First-principles data

Formula; Space group; Case; Method; Remark; Result
clean Co(0001) surface; -; C atom (bonded to 2 H and C, and to 2 Co of the surface) of intact adsorbed AlEt3, areal coverage of 1.19 per square nanometer; r²SCAN on r²SCAN+rVV10 geometries; "partly dissociated, with a bond stretched by over 18%; at best metastable, as a reacted form is lower"; "Bader charge of C (ground state) -0.42 e; Bader charge of C (with the core hole, counting its charge) -1.13 e; adsorbate's gain of Bader electrons with the core hole (which overstates the charge transfer) 0.71"
monoclinic HfO2; P21/c; N on O's site next to Ta on Hf's site, on the O site with 4 Hf neighbours at a mean 2.20 Å, net spin 0 μB at charge 0 and 1 μB at charge -1; HISS; "the host also self-traps holes; such values missed their lab check"; emission width at 0 K (hole capture at charge -1) 0.56 eV
hydroxylated monoclinic ZrO2(001), with 7.5 bridging OH per nm²; -; "surface Zr atom (bonded to 6 O, and to Cl of the adsorbate; 1.1 Å below the adsorbate-free surface's top heavy atom) beside the adsorbed product of the step O-H* + AlMe2Cl → O-AlMeCl* + CH4, coverage 0.93 per nm²"; HSE06 ΔSCF on r²SCAN+rVV10 geometries; "its lab check passed, but had no case like this; the product may have lower forms; less sure for a transition metal in a compound"; core-level Zr 3d5/2 binding-energy shift (relative to the substrate's own line) -0.01 eV
amorphous In-Ga-O with In:Ga = 3:1; -; "In atom (bonded to 6 O; 3.72 Å from the defect) at an O vacancy (charge 0; the missing O was bonded to 4 In; nearest metals In at 1.7 Å, In at 2.2 Å, In at 2.4 Å, In at 2.8 Å and In at 3.3 Å)"; HSE06 on r²SCAN geometries; "such values missed their lab check, which had only other elements; a learned potential made the glass; it may ionize in a larger cell"; quadrupole coupling C_Q of ¹¹⁵In -221 MHz
outward O diffusion at Cu(111); -; O_sub → O_ads between lowest-energy sites, starting depth ≤ 2.15 Å, weakest-bound of 3 adatoms per cell (5.9 nm⁻²), the rest coadsorbed; BEEF-vdW + harmonic transition-state theory on rescaled rev-vdW-DF2 geometries and vibrations; "not checked against measurements; a host atom moved far off its site; rough, as the saddle is mainly a motion of other atoms; the saddle leads to a state with another adatom moved"; "log10 of the rate constant in s⁻¹ (200 °C) 9.7; log10 of the rate constant in s⁻¹ (300 °C) 10.3; log10 of the rate constant in s⁻¹ (400 °C) 10.7"
Ta(NtBu)(NEt2)3 adsorbed on Si(100)-(2×1), with one F on each dimer atom; -; coverage 0.42 × 10¹⁴ cm⁻², molecular state; r²SCAN+rVV10; at best metastable, as a reacted form is lower in r2SCAN+rVV10; "shortest bond from adsorbate Ta to surface F 2.32 Å; shortest bond from adsorbate N to surface Si 1.87 Å; largest change in Ta-N bond length on adsorption 0.355 Å; largest change in C-N bond length on adsorption 0.030 Å; largest change in C-H bond length on adsorption -0.013 Å"
α-cristobalite SiO2(101) with 4.9 single silanols per nm²; -; "band of the bend of CH bonded to two C and Ir (the 2nd highest in wavenumber of 8 such; 2 modes per cell) at the reacting site after the step O-H* + Ir(EtCp)(cod) → O-Ir(cod)* + EtCpH (cod = 1,5-cyclooctadiene), 1.6 nm² cell"; r²SCAN+rVV10; "not checked against measurements; the product may have lower forms"; infrared intensity (per cell, field normal to the surface) 0.0 km/mol
4H-silicon carbide; P63mc, hexagonal; Ti–H complex (Ti_Si–H_i), at the k site of Si, total magnetic moment 0 μ_B for q = +1 and 1 μ_B for q = 0; HSE; "one charge is never the lowest (negative U); other motions may carry the capture; such barriers missed their lab check, and real ones can be far lower"; Marcus capture barrier (hole capture at charge 0) 0.82 eV
amorphous InGaZnO4 with 6.9 OH per nm²; -; "Zr atom (in C12H33N4Zr; bonded to 4 N, and to 2 O of the surface) of reacted Zr(NEtMe)4 (turned into C12H33N4Zr (with H from the slab, on Ga and O)), coverage 0.43 per nm²"; PBEsol ΔSCF on r²SCAN+rVV10 geometries; "not checked against measurements; one small patch, and a learned potential made the glass; the surface is metastable, as it has a lower form; other products may be lower; less sure for a transition metal in a compound"; core-level Zr 3d5/2 binding-energy shift (relative to Zr bonded to 4 N in gaseous Zr(NEtMe)4) 0.15 eV
amorphous Ga-Zn-O with Ga:Zn = 5:1; -; "O atom (bonded to 2 Ga and 1 Zn; 3.39 Å from the defect) at interstitial H (charge -1; as H on metal; nearest metals Ga at 1.6 Å, Zn at 1.9 Å, Ga at 3.0 Å, Ga at 3.2 Å and Ga at 3.2 Å)"; r²SCAN; "such values missed their lab check; a learned potential made the glass; usually not the lowest form at this charge"; "quadrupole coupling C_Q of ¹⁷O 5.88 MHz; field-gradient asymmetry η 0.56"
amorphous In-Ga-O with In:Ga = 1:5; -; "metal with a share of the trapped electrons at interstitial H (charge -1; with two electrons trapped on metals)"; HSE06 ΔSCF on r²SCAN geometries; "not checked against measurements; a learned potential made the glass; some sites may ionize in a larger cell; most sites include a lasting rearrangement of the glass; most sites are probably less stable than at charge +1"; scatter (1σ) of the core-level In 3d binding-energy shift (over 23 sites where that is In) 0.20 eV
am-Ga2O3; -; "Ga atom (neighbours O at 1.85, 1.87, 1.92, 2.01 and 2.04 Å; nearest metal Ga at 2.78 Å), melt-quench model no. 6, without defects"; r²SCAN ΔSCF; "not checked against measurements; a learned potential made the glass"; core-level Ga 2p binding-energy shift (relative to its element's mean in the defect-free film) -0.30 eV
clean Si(001)-2×1; -; reaction SnH4(g) → SnH3* + H* (dissociative adsorption) at neighbouring atoms of two dimers in one row (bare Ge and bare Ge), 2.36 nm² cell; rev-vdW-DF2//r²SCAN+rVV10; "r2SCAN+rVV10 missed its lab check on barriers; a barrierless path may exist; a state with two lone dangling bonds may have a lower, spin-polarized form"; activation barrier (from the adsorbed state) 0.35 eV
amorphous Ga-Zn oxide (Ga:Zn = 2:1); -; "O atom (bonded to 1 Ga and 2 Zn; to 1 Ga and 3 Zn without the defect; 2.80 Å from the defect) at an O vacancy holding one H (charge -1; as H on metal; the missing O was bonded to 2 Ga and 1 Zn; nearest metals Zn at 1.8 Å, Ga at 1.8 Å, Ga at 2.4 Å, Ga at 3.0 Å and Ga at 3.2 Å)"; r²SCAN; "not checked against measurements; a learned potential made the glass; it may ionize in a larger cell; metals trap two of the electrons; without the cell's charged background, about 0.2 eV higher per unit of positive charge; with the core hole its sign may differ"; "initial-state O 1s binding-energy shift (relative to its element's mean in the defect-free film) -0.29 eV; initial-state O 1s binding-energy shift (relative to the same atom without the defect) -0.17 eV"
monoclinic (P21/c) HfO2 with S on 3.12% of the anion sites; -; fully relaxed Hf32O62S2 supercell; HSE; not checked against measurements; mean optical permittivity 4.47
clean W(110) surface; -; "surface W atom (bonded to 10 W, and to Cl and Ta of the adsorbate; 0.1 Å above the adsorbate-free surface's top heavy atom; one of 2 alike) beside intact adsorbed TaCl5, areal coverage of 0.88 per square nanometer"; r²SCAN+rVV10; "partly dissociated, with a bond stretched by over 18%; at best metastable, as a reacted form is lower"; "shortest bond length W-W 2.73 Å; longest bond length W-W 3.19 Å; bond length W-Cl (to the adsorbate) 2.57 Å; bond length W-Ta (to the adsorbate) 3.20 Å"